First-principles data

formula; space group; case; functional; E_ads of OH (MLIP energy and geometry, no DFT relaxation) [eV]
nickel orthosilicate (Ni2SiO4); Pnma; (0 1 0) surface, slab: large; learned potential, on a structure that it relaxed and DFT didn't; 1.17